| crystal | symmetry | case | method | remark | result |
|---|---|---|---|---|---|
| monoclinic CHfN2Nb3 | C2, monoclinic | Sb-on-Nb substitution (site 3 of 3), substituted fraction x = 1/15 | HSE03 | - | N(E) within ~0.4 eV of E_F 0.324 states/eV per atom |
| tetragonal InLa2Pt3Zn4 | P-4m2, tetragonal | neutral Zn on the Pt site (8-fold site), 30 atoms per supercell | PBEsol | - | N(E) within ~0.4 eV of E_F 0.536 states/eV per atom |
| cubic B6Co21Ga2 | Fm-3m, cubic | C-on-B substitution, substituted fraction x = 1/6 | PBEsol | - | N(E) within ~0.4 eV of E_F 1.168 states/eV per atom; near-E_F spin polarization -36.60 %; total spin magnetic moment of the cell 19.08 Bohr magnetons; maximum site-projected spin moment 1.588 Bohr magnetons |
| Mg2ZnGa9 | P4/mmm | neutral H interstitial, 24-atom cell | PBEsol | - | N(E) within ~0.4 eV of E_F 0.337 states/eV per atom |
| orthorhombic B3NbSc | Cmcm, orthorhombic | - | r2SCAN | - | N(E) within ~0.4 eV of E_F 0.277 states/eV per atom |
| tetragonal AgNiPd6 | P4/mmm, tetragonal | - | r2SCAN | - | N(E) within ~0.4 eV of E_F 1.038 states/eV per atom; near-E_F spin polarization -42.12 %; maximum site-projected spin moment 1.106 Bohr magnetons |
| trigonal Al2C2HfV3 | P3m1, trigonal | Mo-on-vanadium substitution (site 3 of 3), substituted fraction x = 1/12 | HSE06 | - | N(E) within ~0.4 eV of E_F 0.354 states/eV per atom |
| rhombohedral Pd2Y3 | R-3, rhombohedral | neutral H in an interstitial position, 30 atoms per supercell | r²SCAN+D3(BJ)-ATM | - | N(E) within ~0.4 eV of E_F 0.892 states/eV per atom |
| CaMgScIn | F-43m | Cd substituting for Mg, 1 in 8 | r2SCAN | - | N(E) within ~0.4 eV of E_F 0.594 states/eV per atom |
| tetragonal BiIn9Sn2 | P4/mmm, tetragonal | neutral In vacancy (site 1 of 4), 24 atoms per supercell | r2SCAN | - | N(E) within ~0.4 eV of E_F 0.519 states/eV per atom |
| Pd4GeSi3 | Pm | Sn substituting for Si (site 3 of 3), 1 in 12 | r²SCAN+rVV10 | - | N(E) within ~0.4 eV of E_F 0.262 states/eV per atom |
| tetragonal AgBa2Ge3Zn4 | P-4m2, tetragonal | - | r2SCAN | - | N(E) within ~0.4 eV of E_F 0.321 states/eV per atom |
| monoclinic CGe2Si5 | Cm, monoclinic | Sn-on-Si substitution (site 4 of 5), substituted fraction x = 1/30 | PBEsol | - | N(E) within ~0.4 eV of E_F 0.104 states/eV per atom |
| τ-AlMn | - | Cd-on-Al substitution, substituted fraction x = 1/16 | PBEsol | doubtful: it relaxed to a cell whose proportions differ from the given one's by over 8% | N(E) within ~0.4 eV of E_F 0.596 states/eV per atom; near-E_F spin polarization -40.43 %; total spin magnetic moment of the cell 36.76 Bohr magnetons; maximum site-projected spin moment 2.356 Bohr magnetons |
| Si2GeSn | R3m | - | PBEsol | - | N(E) within ~0.4 eV of E_F 0.063 states/eV per atom |
| rhombohedral C5HfNb3W | R3m, rhombohedral | neutral C vacancy (site 4 of 5), 40 atoms per supercell | OFR2 | - | N(E) within ~0.4 eV of E_F 0.334 states/eV per atom |
| cubic perovskite BaMoO3 | - | - | r²SCAN+D3(BJ)+SOC | - | N(E) within ~0.4 eV of E_F 0.401 states/eV per atom |
| tetragonal Hf3Si2 | P4/mbm, tetragonal | Nb-on-Hf substitution (6-fold site), x_Nb = 8.33% | PBEsol | - | N(E) within ~0.4 eV of E_F 0.612 states/eV per atom |
| rhombohedral Al3CoTa2 | R-3m, rhombohedral | - | r2SCAN | - | N(E) within ~0.4 eV of E_F 0.708 states/eV per atom |
| Ta3Nb2TiC6 | P1 | neutral C vacancy (site 3 of 6), 24-atom cell | r2SCAN | doubtful: the average over energy may be far from the value at the Fermi level itself, and can even change the other way | N(E) within ~0.4 eV of E_F 0.315 states/eV per atom |
| TiNbAlC | P-3m1 | Hf substituting for Ti, 25% Hf | LDA | - | N(E) within ~0.4 eV of E_F 0.359 states/eV per atom |
| orthorhombic CaZn | Cmcm, orthorhombic | - | SOGGA11 | - | N(E) within ~0.4 eV of E_F 0.779 states/eV per atom |
| A15 Mo3Sn | Pm-3n, cubic | Al-on-Mo substitution, substituted fraction x = 1/24 | HSE06 | - | N(E) within ~0.4 eV of E_F 0.441 states/eV per atom |
| tetragonal Ga5PtU | P4/mmm, tetragonal | Al-on-Ga substitution (12-fold site), x_Al = 10% | PBEsol | not the ground state | N(E) within ~0.4 eV of E_F 0.963 states/eV per atom; near-E_F spin polarization 39.92 %; total spin magnetic moment of the cell 1.838 Bohr magnetons; maximum site-projected spin moment 0.856 Bohr magnetons |